DFT results

sodium borofluoride (NaBF₄) (space group I4₁/a, no. 88)
functional: r2SCAN
remark: without LO-TO splitting
highest zone-center phonon frequency: 1100 cm-1

rubidium mercury fluoride (Rb₂HgF₄) (space group Fd3̄m, no. 227)
functional: r2SCAN
remark: without LO-TO splitting
highest zone-center phonon frequency: 415 cm-1

RbCdSbTe₃ (space group Cmc2₁, no. 36)
functional: r2SCAN+rVV10
remark: without LO-TO splitting
highest zone-center phonon frequency: 168 cm-1

thallium scandium oxide (TlScO₂) (space group R3̄m, no. 166)
functional: r2SCAN
remark: without LO-TO splitting
highest zone-center phonon frequency: 516 cm-1

actinium tantalum oxide (AcTaO₄) (space group Cmc2₁, no. 36)
functional: r2SCAN
remark: without LO-TO splitting
highest zone-center phonon frequency: 814 cm-1

Cd2AlCl5 (space group I222)
functional: r2SCAN+rVV10
remark: without LO-TO splitting
highest zone-center phonon frequency: 483 cm-1

cesium rubidium lutetium fluoride (CsRb₂LuF₆) (space group P2₁/c, no. 14)
functional: r2SCAN
remark: without LO-TO splitting
highest zone-center phonon frequency: 472 cm-1

La₂AsO₄(N₃) (space group P1̄, no. 2)
functional: r2SCAN+rVV10
remark: without LO-TO splitting
highest zone-center phonon frequency: 2180 cm-1

strontium gold arsenide (Sr₂AuAs) (space group Fm3̄m, no. 225)
functional: r2SCAN
remark: without LO-TO splitting
highest zone-center phonon frequency: 126 cm-1

lithium strontium antimonide (LiSrSb) (space group P6₃/mmc, no. 194)
functional: r2SCAN+rVV10
remark: without LO-TO splitting
highest zone-center phonon frequency: 371 cm-1

LiTmO2 (space group Pnma)
functional: r2SCAN
remark: without LO-TO splitting
highest zone-center phonon frequency: 697 cm-1

bismuth orthotantalate (BiTaO₄) (space group C2/c, no. 15)
functional: r2SCAN
remark: without LO-TO splitting
highest zone-center phonon frequency: 902 cm-1

HfZrSe3S3 (space group Pm)
functional: r2SCAN+rVV10
remark: without LO-TO splitting
highest zone-center phonon frequency: 411 cm-1

CsNbB₂O₆ (space group Pmn2₁, no. 31)
functional: r2SCAN+rVV10
remark: without LO-TO splitting
highest zone-center phonon frequency: 1520 cm-1

Al₂O₂(C₄O₄) (space group C2/m, no. 12)
functional: r2SCAN+rVV10
remark: without LO-TO splitting
highest zone-center phonon frequency: 1833 cm-1

RbNaSiO3 (space group P21)
functional: r2SCAN
remark: without LO-TO splitting
highest zone-center phonon frequency: 1095 cm-1